EuLa₂O₄I (space group P4/mmm) by MACE-MPA-0 (machine-learned potential) -> formation enthalpy -3.10 eV per atom
K₂YBiTe₄ (space group P2/m) by B3PW91 -> calculated band gap Eg 2.60 eV